HSE06 on r²SCAN geometries run on amorphous oxide of Ga and Zn in the atomic ratio 1:2, O vacancy holding one H (charge 0; as H on metal; the missing O was bonded to 1 Ga and 3 Zn; nearest metals Zn at 1.7 Å, Zn at 2.0 Å, Zn at 2.1 Å, Ga at 2.2 Å and Zn at 3.3 Å) (remark: not checked against measurements; a learned potential made the glass; this form is never the stable one in HSE06) finished: standard deviation σ of the entire In, Ga and H hyperfine pattern in ESR = 23.6 mT, square root of the second central moment of the full EPR spectrum due to In, Ga and H hyperfine interactions without the nucleus contributing most = 2.4 mT, normalized participation ratio of the spin density (~160-atom cell) = 0.068
r2SCAN run on amorphous oxide of Ga and Zn in the atomic ratio 5:1, interstitial H (charge 0; with a neutral H atom or a hole on O) (remark: not checked against measurements; a learned potential made the glass; such forms are almost never the stable ones) finished: mean overall electron spin resonance rms line width due to In, Ga and H hyperfine structure across 6 sites = 21.1 mT, minimum standard deviation of the full EPR spectrum due to In, Ga and H hyperfine coupling among 6 sites = 19.6 mT, SD of the complete ESR hyperfine pattern from In, Ga and H (maximum of 6 sites) = 22.5 mT, site-to-site variability (1σ) of the overall EPR envelope width, taken as a standard deviation, from In, Ga and H hyperfine structure (6 sites) = 1.0 mT
LAK on r²SCAN geometries run on amorphous In-Ga-Zn-O (In:Ga:Zn = 1:3:2), O vacancy with one H 3.9 Å away (charge 0; as H on metal; the missing O was bonded to 2 Ga and 1 Zn; the metals nearest to the vacant site are Zn at 1.4 Å, Ga at 1.9 Å, Ga at 2.3 Å, Zn at 3.1 Å and Zn at 3.7 Å) (remark: not checked against measurements; a learned potential made the glass; this form is never the stable one in HSE06) finished: standard deviation σ of the entire In, Ga and H hyperfine pattern in ESR = 55.9 mT, square root of the second central moment of the full EPR spectrum due to In, Ga and H hyperfine interactions without the nucleus contributing most = 3.9 mT, normalized participation ratio of the spin density (~170-atom cell) = 0.045
HSE06 on r²SCAN geometries run on Ga2O3 in the amorphous phase, O vacancy with one H 3.0 Å away (charge 0; as H on metal; the missing O was bonded to 3 Ga; the metals nearest to the vacant site are Ga at 1.2 Å, Ga at 1.8 Å, Ga at 2.5 Å, Ga at 3.1 Å and Ga at 3.2 Å) (remark: not checked against measurements; a learned potential made the glass; this form is never the stable one in HSE06) finished: standard deviation σ of the entire In, Ga and H hyperfine pattern in ESR = 94.7 mT, square root of the second central moment of the full EPR spectrum due to In, Ga and H hyperfine interactions without the nucleus contributing most = 16.8 mT, normalized participation ratio of the spin density (~180-atom cell) = 0.032
LAK on r²SCAN geometries run on amorphous oxide of In and Ga in the atomic ratio 1:1, O vacancy with one H 3.1 Å away (charge 0; as H on metal; the missing O was bonded to 1 In and 2 Ga; the metals nearest to the vacant site are Ga at 1.9 Å, Ga at 2.2 Å, In at 2.2 Å, Ga at 2.6 Å and Ga at 3.5 Å) (remark: not checked against measurements; a learned potential made the glass; it may ionize in a larger cell; this form is never the stable one in HSE06) finished: standard deviation σ of the entire In, Ga and H hyperfine pattern in ESR = 92.5 mT, square root of the second central moment of the full EPR spectrum due to In, Ga and H hyperfine interactions without the nucleus contributing most = 49.0 mT, normalized participation ratio of the spin density (~180-atom cell) = 0.037
r2SCAN run on amorphous In-Ga-Zn-O (In:Ga:Zn = 2:3:1), O vacancy holding one H (charge 0; as H on metal; the missing O was bonded to 1 In and 2 Ga; nearest metals Ga at 1.8 Å, Ga at 2.0 Å, In at 2.5 Å, In at 2.6 Å and Ga at 3.5 Å) (remark: not checked against measurements; a learned potential made the glass; it may ionize in a larger cell; this form is never the stable one in HSE06) finished: standard deviation σ of the entire In, Ga and H hyperfine pattern in ESR = 510.9 mT, square root of the second central moment of the full EPR spectrum due to In, Ga and H hyperfine interactions without the nucleus contributing most = 60.4 mT, normalized participation ratio of the spin density (~170-atom cell) = 0.058
LAK on r²SCAN geometries run on amorphous oxide of Ga and Zn in the atomic ratio 1:1, O vacancy holding one H (charge 0; as H on metal; the missing O was bonded to 1 Ga and 3 Zn; nearest metals Zn at 1.9 Å, Zn at 2.1 Å, Ga at 2.1 Å, Zn at 3.0 Å and Ga at 3.3 Å) (remark: not checked against measurements; a learned potential made the glass; the structure isn't a minimum in HSE06; it may ionize in a larger cell; this form is never the stable one in HSE06) finished: standard deviation σ of the entire In, Ga and H hyperfine pattern in ESR = 8.5 mT, square root of the second central moment of the full EPR spectrum due to In, Ga and H hyperfine interactions without the nucleus contributing most = 6.2 mT, normalized participation ratio of the spin density (~160-atom cell) = 0.050
HSE06 on r²SCAN geometries run on amorphous InGaZnO4 cooled from the melt at 270 K/ps, O vacancy with one H 3.0 Å away (charge 0; as H on metal; the missing O was bonded to 1 In, 1 Ga and 1 Zn; the metals nearest to the vacant site are Zn at 1.7 Å, In at 2.1 Å, Ga at 2.5 Å, Zn at 3.2 Å and Zn at 3.5 Å) (remark: not checked against measurements; a learned potential made the glass; this form is never the stable one in HSE06) finished: standard deviation σ of the entire In, Ga and H hyperfine pattern in ESR = 123.0 mT, square root of the second central moment of the full EPR spectrum due to In, Ga and H hyperfine interactions without the nucleus contributing most = 9.8 mT, normalized participation ratio of the spin density (~170-atom cell) = 0.041